Calculated properties

Task: estimate the PET-MAD-S 1.6 (machine-learned potential) result for Pd3GeSi2 in P4/mmm (remark: without LO-TO splitting).
Answer: highest zone-center phonon frequency 317 cm-1

Task: estimate the PBEsol result for InGaAl2P4 in P-42m (+2.4% uniaxial strain along [001]) (remark: without LO-TO splitting).
Answer: highest zone-center phonon frequency 418 cm-1